DFT results

At the r2SCAN ΔSCF level, a Zn atom (neighbours O at 1.90, 1.95, 2.00 and 2.03 Å; nearest metal Zn at 2.88 Å; 3.94 Å from the defect) at interstitial H (charge +1; as a hydroxyl; nearest metals Zn at 2.3 Å, Ga at 2.3 Å, Zn at 2.8 Å, Ga at 2.9 Å and Ga at 3.0 Å) in amorphous In-Ga-Zn-O (In:Ga:Zn = 1:3:2) (remark: not checked against measurements; a learned potential made the glass; includes a lasting rearrangement of the glass; without the cell's charged background, about 0.2 eV higher per unit of positive charge) shows an E$_{B}$(Zn 2p) − ⟨E$_{B}$(Zn 2p, defect-free film)⟩ of 0.31 eV.
According to HSE06 on r2SCAN+rVV10 geometries, cation-codoped polar orthorhombic ZrO$_{2}$ containing Ba (3.12% of cation sites) and Nb (6.25% of cation sites) (zero stress, one Zr$_{29}$Nb$_{2}$BaO$_{64}$ special quasirandom structure (SQS)) (remark: not checked against measurements) has a computed electronic band gap (counting any defect levels) of 4.39 eV.
According to r2SCAN+rVV10, the band of the wag of H bonded to two Si (one mode per cell) at the reacting site after the step Si2H5* → SiH* + SiH4(g) (at two bonded surface atoms (Si-Si2H5 and Si-H)) on otherwise H-covered Si(110) (1.3 nm² cell) (remark: not checked against measurements; the product may have lower forms) has an IR intensity per cell with the field normal to the surface of 0.1 km/mol.
According to rev-vdW-DF2, the reaction Ni(EtCp)* → Ni(cyclo[C(CHCH3)CHCHCHCH])* + H* on Al-terminated NiAl(100) has a d(C–H) at the transition state for the bond being cleaved of 1.65 Å, a TS imaginary mode frequency with a frozen slab (absolute value) of 874 cm^-1, a q$_{ads}$(TS), net Bader charge of -3.54 e and a ZPE(TS) − ZPE(reactant state) of -0.29 eV.
According to PBE0-D3(BJ) on r2SCAN+rVV10 geometries, the reaction Ga-O + H2 → Ga-H + H-O of one molecule with one Ga-O bond in Ga$_{2}$O$_{3}$ in non-crystalline form (at a typical 1.87 Å bond making Ga–O–Ga angles of 111° and 121°, target Ga bonded to 4 O, leaving O to 3 Ga) (remark: a learned potential made the glass; reducing the cations instead may be far more favourable) has a computed Γ-point band gap of the cell at the transition state of 4.07 eV and a computed HOMO–LUMO gap of the product cell at Γ of 4.12 eV.
According to r2SCAN ΔSCF on HSE06+D3(BJ) geometries, an O atom (bonded to 3 Hf at 1.99 to 2.17 Å; 0.2 Å from the defect's centre; 6.2 Å into the amorphous HfO2 from the interface) at an O vacancy (charge +2; 6.4 Å into the amorphous HfO2 from the interface) in a stack of amorphous HfO$_{2}$ film on a monolayer of WSe$_{2}$ (remark: atoms' shifts narrowly missed their lab check; one small model of the interface; includes a wider rearrangement of the stack; an unsure alignment; atoms move off their sites; the defect has rebonded away from its first site) has an O 1s core-level shift (CLS) referenced to the same atom in the defect-free cell of 0.39 eV.
At the HSE level, a nearest-neighbor V$_\text{O}$–Ga$_\text{Al}$ pair in alpha-Al$_{2}$O$_{3}$ in R-3c, no. 167 (lowest-energy configuration for each charge state) (remark: the supercell may bias an open shell's anisotropy; not checked against measurements) shows a variation in defect formation energy with Fermi level at the top of the valence band, charge state -1, isotropic volume change of -1.5% of 146 meV, a variation in defect formation energy with Fermi level at the top of the valence band, charge state -1, isotropic volume change of +1.5% of -155 meV, a formation enthalpy change of the defect in charge state -1 with -2% equibiaxial strain in the (001) plane, Fermi energy at the valence-band edge of -2 meV, a formation enthalpy change of the defect in charge state -1 with +2% equibiaxial strain in the (001) plane, Fermi energy at the valence-band edge of -432 meV, a formation energy at -1% strain under [100] uniaxial stress relative to the unstrained crystal, charge state -1, energetically most favourable orientation, Fermi level at the valence band maximum of -63 meV and a formation energy at +1% strain under [100] uniaxial stress relative to the unstrained crystal, charge state -1, energetically most favourable orientation, Fermi level at the valence band maximum of -120 meV.
According to r²SCAN, an O vacancy (charge +2) in amorphous In-Ga-Zn-O (In:Ga:Zn = 2:1:1) (remark: not checked against measurements; a learned potential made the glass; with the core hole its sign may differ; some sites aren't minima in HSE06; some sites include a lasting rearrangement of the glass) has a 1σ spread of the initial-state O 1s core-level shift over 34 defect sites, each averaged over all O within 4 Å of the defect, referenced to the same atoms without the defect of 0.14 eV.